| formula | space group | case | method | remark | result | experiment |
|---|---|---|---|---|---|---|
| ScMgGa | Cmcm | - | DFT (r2SCAN) | - | ρ 3.60 g/cm3; decomposition energy (negative if stable) 86 meV/atom; cohesive energy (E_coh) 3.25 eV per atom; electronic density of states at the Fermi level N(EF) 0.65 per eV per atom | - |
| Ba₂AuAs | Amm2 | - | DFT (r2SCAN) | - | net spin moment 0.00 Bohr magnetons per atom | - |
| NaY₂CuGe₂ | Pmc2₁ | - | DFT (PBEsol) | - | net spin moment 0.00 Bohr magnetons per atom | - |
| BiHgAuS3 | Cc | - | r²SCAN+rVV10 | - | net spin moment 0.00 Bohr magnetons per atom | - |
| copper(II) oxysulfate | Fddd | - | r²SCANh | - | calculated minimum direct energy gap 2.95 eV; ρ 4.51 g/cm3 | Cu2O(SO4) (dolerophanite, C2/m): density = 4.16 g/cm³ (single crystal, calculated from X-ray cell) |
| gadolinium copper oxide | I4/mmm | - | DFT (r2SCAN) | - | shear modulus 69 GPa; Young's modulus 181 GPa | - |
| Ta₂Ni₂Os | P4/mmm | - | DFT (PBE) | - | net spin moment 0.00 Bohr magnetons per atom | - |
| K₄NbSb₃O₁₂ | R3̄m | compare: mixture | RPBE | - | RPBE equilibrium volume 15.51 A^3/atom; formation energy computed using the RPBE functional -1.618 eV per atom | - |
| Li₁₁Mn₅SbO₁₈ | C2 | - | r²SCAN+U | the magnetic order is undecided | largest local moment 2.61 Bohr magnetons; saturation magnetic polarisation Js 0.57 T; energetic preference for ferromagnetism over the lowest-lying alternative ordering 0.0 meV per magnetic atom | - |
| BeZn₂P₂ | P4₂/nmc | - | hybrid DFT (HSE06) | - | calculated minimum direct energy gap 1.13 eV | - |
| LuZn₃N₃ | P6₃/mmc | - | DFT (r2SCAN) | - | r2SCAN electronic dielectric constant 7.63 | - |
| LiTiMnH₆ | F4̄3m | - | PBEsol, harmonic | - | lowest Γ-point optical phonon frequency (PBEsol, negative if imaginary) 259 cm-1; highest zone-centre vibrational frequency in PBEsol neglecting LO–TO splitting 1883 cm-1; min ωph(q) over cell-doubling q (PBEsol, < 0 if imaginary) 171 cm-1; PBEsol minimum phonon frequency ω_min (negative if imaginary, otherwise set to 0) 0 cm-1; upper edge of the PBEsol phonon spectrum 1905 cm-1; centroid of the PBEsol phonon density of states 827 cm-1 | - |
| KI | P-6m2 | - | DFT (r2SCAN) | - | ρ 3.06 g/cm3; decomposition energy (negative if stable) 48 meV/atom; cohesive energy (E_coh) 2.71 eV per atom | KI (Fm-3m): cohesive energy = 122 kcal/mol; KI (cubic, Fm-3m): density = 3.12 g/cm³ (298 K) |
| LaFeN2 | P3121 | - | DFT (r2SCAN) | - | ρ 6.26 g/cm3; decomposition energy (negative if stable) -85 meV/atom; cohesive energy (E_coh) 5.56 eV per atom | - |
| Tl₃(CO₃)Cl | P6₃/mmc | - | r²SCAN+rVV10 | - | ρ 7.01 g/cm3; decomposition energy (negative if stable) 41 meV/atom; cohesive energy (E_coh) 4.27 eV per atom | - |
| CaMnSi | P4/nmm | - | DFT (r2SCAN) | - | ρ 3.29 g/cm3; cohesive energy (E_coh) 3.85 eV per atom | - |